| Crystal | Space group | Case | Method | Remark | Result |
|---|---|---|---|---|---|
| Be-Sn co-doped wurtzite GaN with 4.17% Be and 4.17% Sn on the cation sites | - | no applied stress, one SQS realization with cell contents Ga44Be2Sn2N48 | r2SCAN+rVV10 | - | mean Bader charge on Ga atoms 1.66 e; mean Bader charge on Be atoms 1.73 e; mean Bader charge on Sn atoms 2.04 e; mean Bader charge on N atoms -1.68 e |
| reaction 1/2 [RhCl3]2(g) + 3/2 HCOOH(g) → Rh(s) + 3/2 CO2(g) + 3 HCl(g) | - | - | ωB97M-V with measured sublimation enthalpies | this method missed its lab check | ΔH_r at 298 K -2.71 eV |
| clean, atomically flat CsCl-type NiAl(211) surface | - | primitive surface unit cell | DFT-r2SCAN | - | surface interlayer relaxation Δd_12/d_0 (negative for contraction) -16.6 % |
| gas-phase reaction Ni(dmap)2 + NH3 → Ni(NH2)(dmap) + Hdmap | - | dmap: 1-dimethylamino-2-propoxo | ωB97M(2)//ωB97M-V | not checked against measurements; the saddle lies below the separated products; far from the other functionals; a ground state's spin is unsure; the products need a change of spin; the barrier from the reactants' complex may be much higher | one-step activation enthalpy at 298 K relative to the separated reactants 106.6 kJ mol⁻¹ |
| SiMe3(NMe2) adsorbed on amorphous SiO2 with 2.1 OSiMe3 and 2.1 OH per nm² | - | molecular adsorption, coverage 0.69 nm⁻² | r2SCAN+rVV10 | one small patch, and a learned potential made the glass; the surface is metastable, as it has a lower form | shortest H···N hydrogen-bond distance (surface O-H donor) 1.69 Å; largest change in Si-N bond length on adsorption 0.037 Å; largest change in C-N bond length on adsorption 0.026 Å; largest change in C-H bond length on adsorption -0.010 Å |
| reaction Ti(Cp)* → Ti* + (Cp)* on Si-terminated C54-TiSi2(111) | - | - | RPBE//rev-vdW-DF2 | this method puts whole depositions too far uphill; the surface itself rearranges | ΔE_rxn (species adsorbed separately) 2.00 eV |
| ScAl7N8 | Cm | Zn on Al's site, an ordered alloy, on the 2a site with 4 N neighbours at a mean 1.91 Å | DFT-HSE06 | - | nearest-neighbour Zn–N distance, charge state 0 2.01 Å; displacement of Zn from the lattice site in charge state 0 0.14 Å; nearest-neighbour Zn–N distance, charge state -1 2.01 Å; displacement of Zn from the lattice site in charge state -1 0.04 Å |
| diamond cubic Si | - | F_i-Se_Si pair, charge 0, C1 but nearly Cs symmetry, local vibrational mode: the only one, mainly a stretch of Si-F | PBEsol at r2SCAN's lattice | - | harmonic frequency calculated in the 64-atom host supercell with one k-point 773 cm⁻¹ |
| electron ionization of gaseous NiCl2(NH3) with neutral loss of NiCl2 to leave NH3⁺ and 2 free electrons | - | - | PBE0-D3(BJ)//ωB97X-D3(BJ) | not checked against measurements | thermochemical threshold at 0 K 11.21 eV |
| Ti-doped polar orthorhombic Hf0.5Zr0.5O2 (Pca2₁) with Ti on 6.25% of cation sites | - | -2% biaxial strain relative to the polar phase's (111) plane, lowest-energy orientation for this phase, one Hf15Zr15Ti2O64 SQS cell | HSE06 on r2SCAN+rVV10 geometries | not checked against measurements | highest occupied electronic level measured from that of the polar Pca2_1 film, with energies lined up at the anions 0.00 eV; CBM relative to the polar Pca21 film's CBM, anion-aligned 0.00 eV |
| m-HfO2 (space group P21/c) with substitutional Gd at 6.25% and Si at 3.12% of cation sites plus charge-compensating vacancies at 1.56% of O sites | - | no applied stress, one SQS realization with cell contents Hf29Gd2SiO63 | DFT-PBEsol | not checked against measurements | shortest edge length of the pseudo-cubic unit cell 5.123 Å; intermediate axis length of the pseudocubic unit cell 5.181 Å; longest pseudocubic lattice constant 5.308 Å |
| amorphous InGaZnO4 with 6.9 OH per nm² | - | reaction O-H* + Hf(NMe2)4 → O-Hf(NMe2)3* + HNMe2 (Hf(NMe2)4 = tetrakis(dimethylamido)hafnium) at a full inhibitor layer of butanethiol (bound by BuSH + OH* → C4H9S* + H2O; 5.2 per nm²), less one molecule per cell,, 1.16 nm² cell | optB88-vdW//r2SCAN+rVV10 | not checked against measurements; a surface atom is drawn up, over an unknown barrier; an unconfirmed saddle; one patch of a glass that a learned potential made; the slab has a lower form | apparent barrier (transition state vs. separated reactants) 0.56 eV; barrier height measured from the adsorbed state 1.46 eV; ΔE‡ shift of the TS level by the inhibitor (inhibited − uninhibited, best site on each) 2.55 eV |
| ordered Ga0.125Al0.875N | #8 | As_Al center, alloy with ordered site occupancy, 2a crystallographic site with 4 adjacent nitrogen atoms, 1.90 Å away on average, μ_i set to the energy per atom of each pure element | rev-vdW-DF2 with HSE06 band edges | not checked against measurements | formation energy ΔE_f with the Fermi level at the center of the bandgap 5.55 eV; most stable charge state with the Fermi level at midgap 2 e |
| 6-atom Ag cluster on Ru(0001), with a full layer of H in fcc hollows | - | no reaction with the surface | DFT-PBEsol | the same calculation in r2SCAN+rVV10 missed its lab check | energy of the heaped or upright form less the flat-lying form -0.15 eV |
| Si2N2O (amorphous, surface groups per nm²: 1.7 NH2, 3.4 OH, 3.4 NH) | - | etch step (*NH)2(*O)Si(OH) + HF(g) + NH3(g) → (*NH)(*O)SiF(OH) + *NH2 + NH3(g) (HF breaking the Si-N back bond, with NH3 as the proton's relay), Si site, starting coordination 2 O (1.62, 1.66 Å) + 2 N (1.70, 1.73 Å), rupture of the 1.73 Å bond, lateral cell area 1.18 nm² | r2SCAN+rVV10 | one patch of a glass that a learned potential made; one site of one small amorphous model; the surface is metastable, as it has a lower form | E_HOMO − E_vac of the slab before reaction -5.58 eV; vacuum-referenced lowest unoccupied eigenvalue of the slab prior to the step -1.15 eV; outward dipole moment of the cell at the TS relative to the unreacted surface 0.31 e Å; Hirshfeld partial charge on the reacting silicon in the transition state 0.48 e |
| the reaction CCHCC* → CHC* + C2* on Si-terminated PtSi(011) (axes b < a < c) | - | - | harmonic transition-state theory on RPBE//rev-vdW-DF2 | - | base-10 logarithm of the forward reaction rate constant in s⁻¹ at 200 °C -7.3; base-10 logarithm of the forward reaction rate constant in s⁻¹ at 300 °C -3.7; base-10 logarithm of the forward reaction rate constant in s⁻¹ at 400 °C -1.1; log10 of the backward rate constant in site⁻¹ s⁻¹ at 300 °C and unit coverages 3.9 |
| electron-impact dissociative attachment of TaCl2(OH) gas forming TaCl(OH) and Cl⁻ | - | - | r2SCAN-D4//ωB97X-D3(BJ) | not checked against measurements; a ground state's spin is unsure | thermochemical threshold at 0 K 1.39 eV |
| interstitial O in amorphous In-Zn oxide (In:Zn = 1:5) | - | mean over sites, Fermi level at the conduction band minimum, against ½O2 | DD-PBE0 | a learned potential made the glass; not checked against measurements, and a related check on crystals missed | formation energy in charge state 0 0.80 eV; formation energy in charge state -2 -1.23 eV |
| LaF3(0001) | - | reaction La(py)* + 3 F* → La vacancy + LaF3(py)(g) (py = pyridine) at a top La atom (originally bonded to 9 F), in-plane supercell area: 1.33 nm2 | ωB97M-V//r2SCAN+rVV10 | not checked against measurements | desorption energy (E_des) of the etch product 6.36 eV |
| amorphous 1:2:1 indium-gallium-zinc oxide | - | Ga atom (bonded to 5 O; 3.94 Å from the defect) at interstitial H (charge -1; as H on metal; nearest metals Zn at 1.7 Å, In at 2.0 Å, In at 2.6 Å, Zn at 3.0 Å and Ga at 3.1 Å) | LAK on r2SCAN geometries | such values missed their lab check; a learned potential made the glass; usually not the lowest form at this charge | quadrupole interaction constant C_Q of the ⁷¹Ga nucleus -24.8 MHz |
| oxygen interstitial (O_i) in a-In-Ga-Zn-O with In:Ga:Zn = 1:1:4 | - | site-averaged | DFT-HSE06 | a learned potential made the glass; not checked against measurements, and a related check on crystals missed | charge-state transition level (2-/0) referenced to the VBM 1.34 eV |
| amorphous In-Zn-O with In:Zn = 1:3 | - | In atom (bonded to 5 O at 2.09 to 2.32 Å), quenched structure 2, no defects | DFT-r2SCAN | such values missed their lab check, which had only other elements; a learned potential made the glass | ¹¹⁵In quadrupolar coupling constant C_Q -224 MHz; quadrupolar asymmetry parameter η_Q 0.13 |
| (0001) face of beta-Si3N4 bearing 6.0 NH2 and 6.0 NH species per square nanometre | - | N atom (in C6H20N4Ta; bonded to 2 H and Ta; accepting an H bond from N) of the adsorbed product of the step N-Ta(NMe2)4* + NH3 → N-Ta(NH2)(NMe2)3* + HNMe2 (earlier: Ta(NMe2)5 binds at N-H and loses NMe2 as HNMe2), coverage 0.67 × 10¹⁴ cm⁻² | r2SCAN on r2SCAN+rVV10 geometries | the product may have lower forms | ground-state Bader charge of N -1.34 e; atoms-in-molecules (AIM) charge on N with the core vacancy present and its charge counted -1.25 e; screening electrons gained by the adsorbate with the core hole (Bader count, which overstates charge transfer) 0.15 |
| asymmetric Σ3 (77-8)//(-1-14) tilt boundary about [1-10] in BCC Ta | - | - | RPBE | not checked against measurements; the work of separation may be too high; may not be converged | work of separation, W_sep 4.64 J m-2 |